InAlNBr [R3m], in the NaAlNBr lattice
functional: rev-vdW-DF2
average nearest-neighbour interatomic distance: 2.161 Å
In-site bond length averaged over the 3 nearest neighbours: 2.290 Å

BaHfIr6Si4 [P6/mmm]
functional: PET-OMat-S (machine-learned potential)
volume per atom: 16.8 Å3/atom